{"compound": "orthorhombic lanthanum indate", "system": "-1.5% uniaxial strain along [010]", "method": "PBE", "hole eff. mass (directional harmonic avg.) [m0]": 1.178, "E_strained − E_unstrained [meV atom⁻¹]": 1.327, "applied uniaxial stress (σ > 0 for tension) [GPa]": -1.852}
{"compound": "MgPbZnS3", "space_group": "P3m1", "method": "PBE", "hole eff. mass (directional harmonic avg.) [m0]": 0.399}
{"compound": "21R-silicon carbide", "system": "-0.8% biaxial strain in the (0001) plane", "method": "GFN1-xTB (tight binding)", "hole eff. mass (directional harmonic avg.) [m0]": 1.071, "experimental value": "unstrained SiC (4H, P63mc): hole mass 1 m_e (density-of-states)"}
{"compound": "In2Al2P3As", "space_group": "Pm", "method": "PBEsol", "hole eff. mass (directional harmonic avg.) [m0]": 0.207}
{"compound": "mercury tantalum oxide Hg2Ta2O7", "space_group": "Fd-3m", "method": "PW91+U", "remark": "doubtful", "hole eff. mass (directional harmonic avg.) [m0]": 1.073}
{"compound": "GaB3N2P2", "space_group": "Pmm2", "method": "PBEsol+D3(BJ)", "hole eff. mass (directional harmonic avg.) [m0]": 0.351}
{"compound": "MgCdGe2O4", "space_group": "Pm", "method": "PBE", "remark": "doubtful", "hole eff. mass (directional harmonic avg.) [m0]": 1.519}
{"compound": "zirconium tungsten oxide ZrWO5", "space_group": "I4mm", "method": "PBE", "remark": "doubtful", "hole eff. mass (directional harmonic avg.) [m0]": 1.602}
{"compound": "cadmium tin oxide CdSnO2", "space_group": "P4mm", "method": "PBE+D3(BJ)", "hole eff. mass (directional harmonic avg.) [m0]": 0.727}
{"compound": "Sr2ZrTiO6", "space_group": "Amm2", "system": "at 6 GPa", "method": "PBEsol", "remark": "doubtful", "hole eff. mass (directional harmonic avg.) [m0]": 1.317}
{"compound": "CdCl2-type cobalt chloride", "method": "mBJ", "remark": "doubtful", "hole eff. mass (directional harmonic avg.) [m0]": 1.843}
{"compound": "scandium aluminum indium nitride Sc3Al2InN6", "space_group": "C2/m", "method": "r²SCAN", "hole eff. mass (directional harmonic avg.) [m0]": 0.362}
{"compound": "hafnium zirconium oxide Hf2ZrO6", "space_group": "P-3m1", "method": "PBE", "hole eff. mass (directional harmonic avg.) [m0]": 0.715}
{"compound": "rutile hafnium oxide", "method": "PBE", "hole eff. mass (directional harmonic avg.) [m0]": 1.895}
{"compound": "GeBiSb3S7", "space_group": "P3m1", "method": "PBE", "hole eff. mass (directional harmonic avg.) [m0]": 0.364}
{"compound": "Mo4SeTe7", "space_group": "P3m1", "system": "+0.5% uniaxial strain along [1-100]", "method": "LDA", "hole eff. mass (directional harmonic avg.) [m0]": 1.179, "E_strained − E_unstrained [meV atom⁻¹]": 0.245, "applied uniaxial stress (σ > 0 for tension) [GPa]": 0.650}
{"compound": "tin disulfide (SnS2)", "system": "2D sheet, +1% biaxial strain in its plane", "method": "PBE+D3", "hole eff. mass (directional harmonic avg.) [m0]": 0.452}
{"compound": "Si2GeO6", "space_group": "C2", "system": "+2.4% biaxial strain in the (001) plane", "method": "PBEsol", "remark": "doubtful", "hole eff. mass (directional harmonic avg.) [m0]": 3.183}
{"compound": "Ruddlesden–Popper Na2La2Ti3O10", "system": "at 4 GPa", "method": "r²SCAN", "remark": "doubtful", "hole eff. mass (directional harmonic avg.) [m0]": 1.495}
{"compound": "yttrium tantalate (YTaO4)", "space_group": "P21", "system": "+3.38% shear strain between [001] and [010]", "method": "PBE", "hole eff. mass (directional harmonic avg.) [m0]": 1.905, "E_strained − E_unstrained [meV atom⁻¹]": 3.026, "shear stress [GPa]": 2.357}
{"compound": "cesium sodium indium chloride (Cs2NaInCl6)", "space_group": "Fm-3m", "system": "+1.6% biaxial strain in the (001) plane, other dimensions held", "method": "PBEsol", "remark": "doubtful", "hole eff. mass (directional harmonic avg.) [m0]": 1.675}
{"compound": "scandium indium oxide ScInO3", "space_group": "I4/mcm", "method": "PBE", "hole eff. mass (directional harmonic avg.) [m0]": 0.822}
{"compound": "ordered W0.75Mo0.25Se2", "space_group": "P-6m2", "method": "LDA", "hole eff. mass (directional harmonic avg.) [m0]": 0.943}
{"compound": "B1 aluminum nitride", "method": "PBEsol", "hole eff. mass (directional harmonic avg.) [m0]": 0.577}